When Pd$_{2}$CuAg in R3m, #160 is calculated with r2SCAN, the L* value is 82, the color coordinate a* is 0.00, the b* coordinate in CIELAB colour space is 3 and the colour coordinate C* (CIELAB) is 3.
We ran r2SCAN on MgPt$_{3}$Si in Cm, #8 and found that its L* value is 80, its color coordinate a* is 0.00, its b* coordinate in CIELAB colour space is 3 and its colour coordinate C* (CIELAB) is 3.